First-principles data

* an O vacancy with added N near the interface of amorphous SiO2 on amorphous InGaZnO4 (model 2), 6.6 Å into the amorphous InGaZnO4 from interface 1: r2SCAN (remark: one site in one model; shallow levels aren't counted; the passivant doesn't stay bonded at the defect; the defect moves or rebonds away from this site; includes a wider rearrangement of the stack; a more oxidized form may be more stable) stable charge state at the VBM of amorphous InGaZnO4 5 e
* C on O's site with added H near the interface of amorphous HfO2 on amorphous InGaZnO4, 0.9 Å into the amorphous InGaZnO4 from interface 1: HSE06 (remark: one site in one model; shallow levels aren't counted; the passivant doesn't stay bonded at the defect; includes a wider rearrangement of the stack; its depth differs with its charge) stable charge state at the VBM of amorphous InGaZnO4 7 e, q(E_F = E_CBM), a-InGaZnO4 5 e
* O vacancy with added N near the amorphous Al2O3/amorphous InGaZnO4 interface, 0.4 Å into the amorphous Al2O3 from interface 2: HSE06 (remark: one site in one model; shallow levels aren't counted; includes a wider rearrangement of the stack; a more oxidized form may be more stable) stable charge state at the VBM of amorphous InGaZnO4 5 e